Simulation summary

Formula & Space group & System & Functional & Computed E$_g$ [eV] \\
\hline
rhombohedral ordered In$_{0.5}$Ga$_{0.5}$AlO$_3$ & R-3, rhombohedral & +1% uniaxial strain along [0001], other dimensions held & HISS & 6.0 \\
trigonal PdCuSb$_2$ (palladium copper antimonide) & P-3m1, trigonal & - & LDA & 0.0 \\
NiB4 & R-3m & -1% biaxial strain in the (0001) plane & HSE & 0.0 \\
GdTeSe2O & P4/nmm & +1.2% shear strain between [100] and [001] & HSE & 0.0 \\
monoclinic BaBi$_2$O$_4$ (barium bismuth oxide) & C2/m, monoclinic & - & mBEEF & 3.0 \\
trigonal ordered CdBeSe$_{0.5}$Te$_{1.5}$ & P3m1, trigonal & - & HSE03 & 1.3 \\
Ti4AsInN2 & P-6m2 & on the lattice of Ti4AuInN2 & MGGAC & 0.0 \\
trigonal PbGe$_4$C & P3m1, trigonal & on the lattice of SnGe4C & HSE & 0.0 \\
tetragonal intermetallic LuZr$_4$ & I4/m, tetragonal & - & HSE & 0.0 \\
monoclinic KSc$_2$NbO$_6$ (potassium scandium niobium oxide) & C2/m, monoclinic & - & DD-RSH-CAM & 6.3 \\
CsLiCdO2 & P3m1 & - & vdW-DF-cx & 1.4 \\
GaAl5PAs5 & P3m1 & +1.2% biaxial strain in the (0001) plane & optB86b-vdW & 1.1 \\